Q: What does DFT-r2SCAN give for a Ga_Sb center in PdPt2Sb2 in R-3m (sublattice concentration 1/14) (remark: doubtful)?
A: The substitution energy is -0.01 eV.